Calculated properties

With WC, we obtain for Pd₅Ti₃ (P4/mmm) (ε_biax = -1.5% in the (001) plane) a DOS within ~0.2 eV of EF of 0.777 states/eV per atom.

Calculations on TiV2Mo (Fm-3m) (on the lattice of TiNb2Mo) with r2SCAN meta-GGA (remark: doubtful) yield a DOS within ~0.2 eV of EF of 0.718 states/eV per atom, an average electron speed at the Fermi level of 3.717 10⁵ m/s, a spin polarization P close to the Fermi level of -35.18 % and a highest spin magnetic moment among all atomic sites of 1.835 μ_B.

With LAK, we obtain for InZnY₂ (P4/mmm) (+2.4% axial strain in the [001] direction) a DOS within ~0.2 eV of EF of 0.629 states/eV per atom, an average electron speed at the Fermi level of 3.994 10⁵ m/s, an E(ε) − E(0) of 2.254 meV atom⁻¹ and a tension-positive uniaxial stress of 1.341 GPa.

Calculations on Zn₂Pt₄HfMg (P4/mmm) (cell parameters taken from MgHfRh₄Zn₂) with GGA-PBEsol yield a DOS within ~0.2 eV of EF of 0.507 states/eV per atom.

Calculations on Zr₃HfCN₃ (Pm3̄m) with r2SCAN+rVV10 yield a DOS within ~0.2 eV of EF of 0.276 states/eV per atom.

With GGA-PBEsol, we obtain for Al₃ZnCa₃Ge₂ (P6̄2m) a DOS within ~0.2 eV of EF of 0.347 states/eV per atom, a GH of 43.25 GPa, a modulus of elasticity (Hill average) of 105.0 GPa, an elastic tensor component C11 of 108.3 GPa, an elastic tensor component C12 of 41.08 GPa and an elastic tensor component C13 of 33.69 GPa.

Calculations on ordered BaGa₀.₅Al₀.₅ (R3m) with rVV10 yield a DOS within ~0.2 eV of EF of 0.721 states/eV per atom.

Calculations on Mo₄Ti₃Ta (Pmmm) with WC yield a DOS within ~0.2 eV of EF of 1.500 states/eV per atom.